Simulation summary

Calculations on Ho2Cu3ScO6 (P63/mcm) with DFT (r2SCAN) yield a theoretical density of 6.43 g/cm3.

With DFT (r2SCAN), we obtain for the TlAgMgHgS<sub>4</sub>(001) surface (I-4, No. 82) (remark: may be polar) a specific surface energy of 0.59 J/m^2.

With r2SCANh, we obtain for Cu<sub>2</sub>ZnSiO<sub>4</sub> (Pc, No. 7) a theoretical E<sub>g</sub>^dir of 1.40 eV, a theoretical density of 5.30 g/cm3 and an E<sub>compound</sub> − E<sub>competing</sub> phases of 126 meV atom⁻¹.

Calculations on PtP<sub>4</sub>F<sub>12</sub> (I-43m, No. 217) with HSE06+D3 yield a magnetization M of 0.00 μ_B/atom.